Computed values

DFT-r2SCAN run on KLiB2O4 in I-4 finished: E_form = -2.23 eV/atom
DFT-PBEsol run on RbCdP in P4/nmm finished: E_form = -0.34 eV/atom
DFT-PBEsol run on Cs2IrClBr5 in I4mm finished: E_form = -1.17 eV/atom
PET-OMat-S (machine-learned potential) run on Sc3Ti3In2 in Amm2 finished: E_form = -0.16 eV/atom
r²SCAN+rVV10 run on CuPdP in P4/nmm finished: E_form = -0.18 eV/atom
DFT-r2SCAN run on Fe5Ru in C2/m finished: E_form = 0.01 eV/atom
DFT-HSE06 run on Hf3TiC2N2 in P-6m2 finished: E_form = -1.19 eV/atom
GAM run on In5P4Sb in R3m finished: E_form = -0.02 eV/atom
DFT-HSE06 run on HfTa3Ga2N2 in P3m1 (remark: doubtful: it includes the strain energy of another functional's geometry) finished: E_form = -0.78 eV/atom
PET-MAD-S 1.6 (machine-learned potential) run on MgLaIrGe2 in I-4m2 finished: E_form = -0.74 eV/atom
LAK run on Sc2RuAgC in P4/mmm finished: E_form = -0.41 eV/atom
DFT-PBEsol run on CsNaS in P-6m2 finished: E_form = -1.03 eV/atom
DFT (LDA) run on LaZnAl2Si in I4mm (remark: doubtful: it includes the strain energy of another functional's geometry) finished: E_form = -0.47 eV/atom
DFT-r2SCAN run on SrLa2Se2F4 in I4/mmm finished: E_form = -3.64 eV/atom
PET-OMat-S (machine-learned potential) run on Mg2Pd3Ga in P-3m1 finished: E_form = -0.71 eV/atom
DFT-PBEsol run on SnCSi in Imm2 finished: E_form = 0.59 eV/atom
AM05 run on Ca6Mg2Cu3Ag in I4mm (remark: doubtful: it includes the strain energy of another functional's geometry) finished: E_form = -0.04 eV/atom
DFT-HSE06 run on MgRhPdZn in F-43m finished: E_form = -0.74 eV/atom
DFT-PBEsol run on HfTi2InC in P4/mmm finished: E_form = -0.59 eV/atom
DFT-PBEsol run on Ag3Si in Cmmm finished: E_form = 0.15 eV/atom
SevenNet-l3i5 (machine-learned potential) run on TiW5 in P-3m1 finished: E_form = -0.07 eV/atom
DFT-HSE06 run on Zr3Ti2NbN6 in P3m1 (remark: doubtful: it includes the strain energy of another functional's geometry) finished: E_form = -1.67 eV/atom
DFT-PBEsol run on Zr2RuZn2 in I4/mmm finished: E_form = -0.30 eV/atom
DFT-r2SCAN run on Mg3CdSe4 in Cmmm finished: E_form = -1.24 eV/atom